r²SCAN+rVV10 predicts that an unsupported 8-cation-layer (101) slab cleaved from ferroelectric o-Hf₀.₅Zr₀.₅O₂ (Pca21) (polar axis c, Hf and Zr in alternate planes, with 3 HCl taken up on each face per 37 Å² cell) (remark: not checked against measurements; it may have no barrier to the lower form; only metastable) has a mean bond length in cation layer 1 (counted from the polarization's positive face) of 2.235 Å, a mean bond length in cation layer 2 (counted from the polarization's positive face) of 2.148 Å, a mean bond length in cation layer 3 (counted from the polarization's positive face) of 2.115 Å, a mean bond length in cation layer 4 (counted from the polarization's positive face) of 2.123 Å, a mean bond length in cation layer 5 (counted from the polarization's positive face) of 2.134 Å and a mean bond length in cation layer 6 (counted from the polarization's positive face) of 2.119 Å.